DFT results

Q: What does LAK + Landauer transport give for interstitial F at the Σ3 (111)[1-10] symmetric tilt grain boundary in CsCl-type NiAl (3.52 solute atoms per nm²) (remark: the same calculation in r2SCAN missed its lab check on pure metals' clean boundaries; the solute changed the boundary's structure; may not be converged)?
A: The change in specific resistance relative to the clean grain boundary is 0.597 fΩ m², the areal resistance is 1.31 fΩ m², the average reflection probability R is 58.6 % and the area-normalised Landauer conductance, G/A is 0.4460 ×10¹⁵ S/m².

Q: What does RPBE on rescaled PBEsol geometries give for a freestanding NW (wire axis ∥ [2-1-10], D = 0.98 nm) of cobalt (Co) (space group P6_3/mmc) (18 atoms/cell) (remark: this method missed its lab check on elements' work functions)?
A: The WF is 4.34 eV.

Task: estimate the HSE06 result for hafnium substituting for gallium in IGZO (InGaZnO4) (space group P2/m) (cation-ordered cell, minimum-energy defect configuration for every charge state) (remark: not checked against measurements).
Answer: ΔE^f (q = +1, E_F = E_v, hydrostatic, ΔV/V_0 = -1.5%) 185 meV, ΔE^f (q = +1, E_F = E_v, hydrostatic, ΔV/V_0 = +1.5%) -179 meV, ΔE_form (-2% biaxial strain, (001) plane, q = +1, E_F at VBM) -65 meV, ΔE_form (+2% biaxial strain, (001) plane, q = +1, E_F at VBM) 98 meV, ΔE^f (q = +1, E_F = E_v, σ ∥ [100], ε = -1%) -16 meV and ΔE^f (q = +1, E_F = E_v, σ ∥ [100], ε = +1%) 15 meV

Q: What does r2SCAN+rVV10 give for the ligand transfer F* + SiHCl(CH3)2 → Cl* + SiHF(CH3)2, which hands Cl to a top In atom (originally bonded to 6 F) on (01-12) surface of InF3 (surface area of 1.17 nm² per cell) (remark: not checked against measurements)?
A: The ΔE_ads before reaction (negative if bound) is -0.53 eV, the energy change of reaction, separated reactants to products after desorption is -0.71 eV, the reaction energy before product desorption, relative to the separated reactants is -1.20 eV and the desorption energy of the product molecule is 0.49 eV.

Task: estimate the DD-PBE0 result for amorphous Ga-Zn-O (Ga:Zn = 1:5) containing one interstitial N2 molecule (at a site next to a void, relaxing in charge state 0 to molecular N2 with one N not bonded to any metal and the other bonded to Zn at 2.39 Å, Fermi level at the CBM, relative to N2 gas) (remark: a learned potential made the glass; not checked against measurements; without dispersion; one site in one model).
Answer: defect formation energy, q = 0 0.69 eV

Q: What does scalar-relativistic r2SCAN give for an isolated pair of neutral F and Xe atoms (lowest electronic state found, relative to the separate atoms) (remark: not checked against measurements)?
A: The interatomic potential at 1.1 Å is 48.44 eV, the interatomic potential at 1.2 Å is 29.42 eV, the interatomic potential at 1.3 Å is 17.91 eV, the interatomic potential at 1.4 Å is 10.89 eV, the interatomic potential at 1.5 Å is 6.563 eV and the interatomic potential at 1.6 Å is 3.845 eV.

Task: estimate the ωB97X-D3(BJ) result for gaseous HtBu-amd (name: N,N'-di-tert-butylacetamidine).
Answer: lowest CH3 Hirshfeld group charge 0.00 e, most positive stockholder (Hirshfeld) charge on a single CH3 moiety 0.05 e, lowest charge from Hirshfeld population analysis on any C site without bonds to H 0.03 e, highest Hirshfeld net atomic charge on one carbon with no bonded hydrogen neighbours 0.11 e, Hirshfeld charge on the N atom not bonded to H -0.22 e and Hirshfeld charge of the NH group -0.02 e

Q: What does LAK on r2SCAN geometries give for an H atom (neighbours In at 1.81 Å (which has 4 O), Ga at 1.91 Å (4 O); nearest O at 2.42 and 2.56 Å) at interstitial H (charge -1; as H on metal; nearest metals In at 1.8 Å, Ga at 1.9 Å, Zn at 3.3 Å, In at 3.4 Å and In at 3.4 Å) in a-In–Ga–Zn–O with cation ratio In:Ga:Zn = 2:2:1 (remark: such values missed their lab check, which had only other elements; a learned potential made the glass; usually not the lowest form at this charge; includes a lasting rearrangement of the glass)?
A: The quadrupolar coupling C_Q(²H) is 0.064 MHz and the EFG tensor asymmetry is 0.26.

Q: What does r2SCAN-D4//ωB97X-D3(BJ) give for the ionizing collision of an electron with a free VOBr3 molecule producing VBr3 + O⁺ + 2e (remark: not checked against measurements; the double hybrid and the other functionals disagree)?
A: The thermochemical threshold at 0 K is 19.84 eV.

Q: What does transition-state theory on rev-vdW-DF2//r2SCAN+rVV10 give for tetrakis(dimethylamido)hafnium adsorbed on a full inhibitor layer of pivalic acid (bound by tBuCOOH + OH* → C5H9O2* + H2O; 2.8 per nm²), less one molecule per cell, on amorphous SiO2 with 4.1 OH/nm² (A = 1.45 nm² per cell) (remark: not checked against measurements; one patch of a glass that a learned potential made; the slab has a lower form; with estimated vibrations)?
A: The Arrhenius activation energy E_a,des for desorption of the intact molecule, T = 250 °C is 0.73 eV, the log10 of the molecular desorption rate constant in s⁻¹ at 150 °C is 10.3 and the log10 of the molecular desorption rate constant in s⁻¹ at 250 °C is 12.0.

Q: What does HSE06 give for regular Ge-Ge bonding site near the interface of Ge(001) with GeO2 (1.1 Å into the Ge from interface 1, total charge 0, reaction: among the atoms of Ge-Ge + NH3, a step that breaks Ge-Ge, Ge-Ge, Ge-N and N-H and forms Ge-H, Ge-N and Ge-H) (remark: one path at one site in one model; a more direct path may be much lower; not checked against measurements)?
A: The apparent activation energy relative to the separated neutral site and gas-phase NH3 is 3.30 eV.

Task: estimate the r2SCAN with spin–orbit coupling result for BaPd5 (space group P6/mmm) (after r2SCAN structural relaxation).
Answer: average Fermi velocity 3.94 ×10⁵ m/s

Task: estimate the ωB97X-D3(BJ) result for the protonolysis channel of the gas-phase WF6 + CH3CH(CH3)OH reaction leading to W(CH3CH(CH3)O)F5 + HF.
Answer: ΔS‡(298 K, 1 bar) relative to separated reactants on the singlet surface -170.0 J/(mol K) and vibrational zero-point component of Δ‡H on the singlet PES referenced to the separated reactants -2.1 kJ/mol

Task: estimate the r2SCAN+rVV10 result for an unsupported 8-cation-layer (101) slab cleaved from ferroelectric o-ZrO2 (Pca21) (polar axis: c, adsorbates: none) (remark: not checked against measurements; it may have no barrier to the lower form; only metastable).
Answer: ECN of cation layer 7 from the P+ surface 6.0 and ECN of cation layer 8 from the P+ surface 4.8

Q: What does PBEsol give for interstitial O in wurtzite AlN (space group P63mc) (neutral)?
A: The O self-force constant along the softest principal axis is 3.0 eV/Å², the O self-force constant in the principal direction of intermediate stiffness is 17.9 eV/Å² and the O self-force constant along the stiffest principal axis is 42.6 eV/Å².

Task: estimate the binary-encounter-Bethe (BEB) theory on Hartree-Fock orbitals with an ωB97M-V threshold result for gaseous Co(NH2) (name: amidocobalt) (remark: not checked against measurements; Hartree-Fock's electronic state may differ from DFT's; spin-contaminated).
Answer: peak total electron-impact ionisation cross-section 6.06 Å² and peak position of the electron-impact ionization cross section 74 eV

Task: estimate the a collision-limit estimate on CCSD(T)//PBE0-D3(BJ) result for the gas-phase reaction GaF3(PH3) → GaF3 + PH3 (remark: not checked against measurements).
Answer: upper bound on log10(k∞/s⁻¹) at 200 °C 7.6, upper bound on log10(k∞/s⁻¹) at 300 °C 9.2 and upper bound on log10(k∞/s⁻¹) at 400 °C 10.4

Task: estimate the r2SCAN with half a core hole result for an O atom (neighbours Ga at 1.82 Å (which has 4 O), Zn at 1.92 Å (4 O), In at 2.15 Å (4 O); 2.68 Å from the defect) at an O vacancy (charge +2; the missing O was bonded to 2 Ga and 1 Zn; nearest metals Zn at 2.6 Å, Ga at 3.0 Å, Zn at 3.1 Å, Ga at 3.1 Å and In at 3.1 Å) in a-In–Ga–Zn–O with cation ratio In:Ga:Zn = 1:1:4 (remark: such values missed their lab check; a learned potential made the glass; includes a lasting rearrangement of the glass).
Answer: O K-edge absorption onset shift relative to the same atom without the defect -0.31 eV and change in oxygen K-edge X-ray absorption centroid energy from that of the same atom without the defect -0.03 eV

Task: estimate the r2SCAN result for the bcc Mo(110) / B32 LiAl(110) junction (listed from the bottom up, matched at 4:1 surface cells, strained by up to 0.3%, close-packed rows parallel) (remark: an idealized interface).
Answer: Mo–LiAl interlayer spacing (Mo bottom, LiAl top) 2.22 Å, closest Mo–Li contact across the lower Mo/upper LiAl interface 2.77 Å and closest Mo–Al contact across the lower Mo/upper LiAl interface 2.66 Å

Q: What does r2SCAN-D4//ωB97X-D3(BJ) give for gas-phase negative ion formation via e⁻ + MoHF2 → MoHF⁻ + F (remark: not checked against measurements)?
A: The thermochemical threshold at 0 K is 4.14 eV.

Q: What does r2SCAN give for the beta-Ga2O3 (101) twin GB (remark: not checked against measurements)?
A: The work of separation W_sep to relaxed, clean crystal surfaces is 3.08 J/m² and the work of cohesion of the perfect crystal across the grain-boundary planes is 3.35 J/m².

Q: What does r2SCAN give for an In atom (with a share of the trapped electrons; neighbours O at 2.12, 2.27, 2.29, 2.34 and 2.36 Å; nearest metal Zn at 2.84 Å; 2.01 Å from the defect) at an O vacancy (charge 0; the missing O was bonded to 3 In; nearest metals In at 2.0 Å, Zn at 2.2 Å, In at 2.4 Å, In at 2.5 Å and In at 2.9 Å) in a-In–Ga–Zn–O with cation ratio In:Ga:Zn = 5:1:3 (remark: not checked against measurements; a learned potential made the glass; the structure isn't a minimum in HSE06; it may ionize in a larger cell; with the core hole its sign may differ)?
A: The initial-state In 1s core-level binding energy shift relative to the In average in the defect-free film is 0.24 eV and the In 1s binding energy shift in the initial-state approximation, relative to the same atom without the defect is 0.42 eV.

Q: What does r2SCAN+rVV10 give for orthorhombic Pca2₁ Hf0.5Zr0.5O2 (ε = 0% (biaxial), (111) film, Hf16Zr16O64 SQS supercell, uniform P reversal along the tetragonal-mediated path)?
A: The cell volume per cation at the saddle point is 33.49 Å³ and the theoretical band gap E_g (at the transition state) is 4.88 eV.

Task: estimate the RPBE//rev-vdW-DF2 result for conversion of the ring species cyclo[C(CH3)CH2CH2CH2CH2]* to cyclo[C(CH3)CH2CH2CH2CH]* with release of H* onto Al/Sc-terminated Al3Sc(111) (remark: not checked against measurements).
Answer: Δ_rE for separately adsorbed species -0.36 eV

Q: What does B2GP-PLYP-D3(BJ)//ωB97X-D3(BJ) give for the ionizing collision of an electron with a free CH2F2 molecule producing CH2F + F⁺ + 2e (remark: this method's mean absolute error is over its lab check's limit)?
A: The thermochemical threshold at 0 K is 22.37 eV.

Task: estimate the harmonic transition-state theory on optB88-vdW//rev-vdW-DF2 result for the elementary step CH3CH* + * → CH2CH* + H* on Ir(111) (remark: the same calculation in rev-vdW-DF2 missed its lab check on barriers).
Answer: 200 °C forward rate constant, log10(k/s⁻¹) 9.2, 300 °C forward rate constant, log10(k/s⁻¹) 9.8, 400 °C forward rate constant, log10(k/s⁻¹) 10.3 and log10 of the site-normalized backward rate constant in s⁻¹ at unit coverages, 300 °C 7.1

Task: estimate the DD-r2SCAN result for scandium substituting for silicon in beta-silicon nitride (lowest formation energy configuration for each q) (remark: not checked against measurements).
Answer: acceptor ionization energy (-/0) 1.14 eV, ∂(ε(0/-1) − E_VBM)/∂P -1 meV/GPa and pressure coefficient of E_C − ε(0/-1) 15 meV/GPa

Q: What does spin-polarized r2SCAN+rVV10 on geometries relaxed without spin give for a wurtzite-phase AlN(0001) layer between two palladium (110) contacts held at the same potential (8-cation-layer film, fcc Pd electrodes strained to the film's lattice, monodomain, sharp interfaces) (remark: the same calculation in HSE06 missed its lab check)?
A: The n-type Schottky barrier with polarisation pointing away from the interface is 3.83 eV, the electron barrier height for polarization directed toward the interface is 2.94 eV, the hole Schottky barrier height with polarization pointing away from the interface is 1.07 eV and the hole barrier Φ_h at the interface with positive bound polarization charge is 1.96 eV.

Task: estimate the rev-vdW-DF2 result for the elementary step Si2H6* → SiH3SiH2* + H* on Cl-covered Mo(110) with 8.9 preadsorbed Cl atoms per nm² (in-plane cell area 1.12 nm²) (remark: this method missed its lab check on clean surfaces' barriers; the layer rearranges into a higher form than its reference, and a lower one may exist; an adsorbed state may be short-lived; the barrier may be far too high, as the top wasn't joined to the reactant; getting through the layer probably has a higher barrier; no saddle, as the path falls straight to the products).
Answer: maximum energy along the proposed path relative to the separately adsorbed products 0.61 eV

Q: What does RPBE give for a palladium-vacancy complex (Pd_Ru–V_Ru) in ruthenium (Ru) (lowest-energy structure on the migration pathway) (remark: a rival form or path lies close; the same calculation in PBEsol missed its lab check)?
A: The lowest eigenvalue of the elastic dipole tensor (positive for lattice expansion) is -5.3 eV, the intermediate eigenvalue of the elastic dipole tensor (positive for lattice expansion) is -4.9 eV and the highest principal component of the elastic dipole tensor, P_max (positive for expansion of the host) is -3.7 eV.

Task: estimate the r2SCAN result for an O atom (bonded to 1 In and 3 Zn; 2.82 Å from the defect) at interstitial H (charge +1; as a hydroxyl; nearest metals Zn at 2.3 Å, Zn at 2.3 Å, Zn at 2.5 Å, Zn at 2.5 Å and In at 2.6 Å) in a-InZnO (In:Zn = 1:3) (remark: not checked against measurements; a learned potential made the glass; without the cell's charged background, about 0.2 eV higher per unit of positive charge; with the core hole its sign may differ).
Answer: initial-state O 1s core-level binding energy shift relative to the O average in the defect-free film 0.10 eV and O 1s binding energy shift in the initial-state approximation, relative to the same atom without the defect 0.02 eV

Q: What does r2SCAN+rVV10 give for a substrate-free ultrathin HfO2 film (polar orthorhombic Pmn21 parent phase, (110) orientation, 5 cation layers) (orientation referred to a 3.4 Å × 5.1 Å × 3.8 Å cell, in-plane strain ε_xx = ε_yy = -1.5%, uncovered faces) (remark: not checked against measurements; the k-mesh can miss a band edge)?
A: The ionisation energy (mean of both faces) is 7.05 eV, the EA (average of both surfaces) is 2.88 eV and the theoretical band gap E_g (counting any surface states) is 4.17 eV.